monoclinic Sc$_2$Te$_3$ (scandium(III) telluride) [C2/c, monoclinic], (010) facet, slab thickness = 18.3 Å by DFT (PBEsol) => surface energy 0.4 J/m²
Bi$_2$AuPtBa, (100)-cut slab, ca. 10 Å thick, in the ordered crystal's own setting, outermost Bi sites occupied by Sb by DFT (PBEsol) => work function 3.8 eV
trigonal Al$_3$CuY$_3$Ge$_2$ [P31m, trigonal], neutral Y-site vacancy (VY), supercell of 27 atoms by vdW-DF-cx => density of states within about 0.4 eV of the Fermi level 0.423 states/eV per atom
orthorhombic In$_2$AgNi [Imm2, orthorhombic] by TM => computed band gap 0.0 eV
orthorhombic Mo$_2$BaF$_8$(010) surface [Immm, orthorhombic], slab thickness = 8.3 Å by SevenNet-l3i5 (machine-learned potential) (remark: not the ground state) => surface energy 0.1 J/m²
L21 AlPd$_2$Hf(110) surface, slab thickness = 9.0 Å by r2SCAN meta-GGA => mean distance to the nearest neighbour 2.679 Å, distance between the film's outermost nuclei 6.872 Å, shortest distance between two atoms 2.643 Å
Ca2Au4AgAl3 [C222], In substituting for Al (5-fold site), 1 in 9 by DFT (PBEsol) => substitution energy 0.6 eV
MgCd4O5 [I4/m] by MACE-MPA-0 (machine-learned potential) => lowest optical phonon at the zone centre (negative if imaginary) 81.31 cm⁻¹
monoclinic VNbCa$_3$O$_8$ [Cm, monoclinic] by r2SCAN meta-GGA => hole mass (harmonic mean over directions) 2.537 m_e
monoclinic ZnCaP(110) surface [C2/m, monoclinic], slab thickness = 11.2 Å by AM05 (remark: doubtful: it includes the strain energy of another functional's geometry) => surface energy 1.2 J/m²
rhombohedral Rh$_4$VMg$_3$(10-10) surface [R-3m, rhombohedral], slab thickness = 3.7 Å by rev-vdW-DF2 => density of states within about 0.2 eV of the Fermi level 0.716 states/eV per atom
orthorhombic Fe$_3$Cr$_5$ [Cmmm, orthorhombic] by r2SCAN meta-GGA => volume 11 Å³ per atom
HfZrTi2N4 [P4mm], Nb substituting for Ti (site 2 of 2), 1 in 8 by r²SCAN+SOC => substitution energy 1.4 eV
tetragonal Ga$_4$Cr$_2$Sc(101) surface [I4/mmm, tetragonal], slab thickness = 7.8 Å by r2SCAN meta-GGA (remark: doubtful) => density of states within about 0.2 eV of the Fermi level 0.493 states/eV per atom, spin polarisation near the Fermi level 28.32 %
monoclinic MnCaCsCl$_6$(100) surface [C2, monoclinic], slab thickness = 13.8 Å by DFT (PBEsol) => ionization potential 6.4 eV
rhombohedral CoTi$_3$S$_6$(11-20) surface [R-3, rhombohedral], slab thickness = 5.7 Å by DFT (PBEsol) => density of states within about 0.2 eV of the Fermi level 0.565 states/eV per atom